We ran r2SCAN with half a core hole on an O atom (neighbours Ga at 1.84 Å (which has 4 O), In at 2.07 Å (5 O), In at 2.17 Å (5 O)) in InGaZnO$_4$ quenched into the amorphous state at 270 K ps⁻¹ (defect-free, quenched sample 1, 1 eV broadening, energy scale calibrated to ZnO's measured peak) (remark: such values missed their lab check; a learned potential made the glass) and found that its oxygen K-edge photoabsorption onset (defined by σ reaching 0.25 Mb) is 531.74 eV, its centre of gravity of the oxygen K-edge X-ray absorption spectrum over 528–548 eV is 538.74 eV, its energy position of peak 1 of 5 in the O K-edge X-ray absorption near-edge structure is 533.6 eV, its photon energy of O K-edge absorption peak 2 of 5 is 535.7 eV, its oxygen K-edge NEXAFS peak position (3rd peak out of 5) is 537.1 eV and its position of the 4th of 5 absorption peaks at the O K edge is 540.6 eV.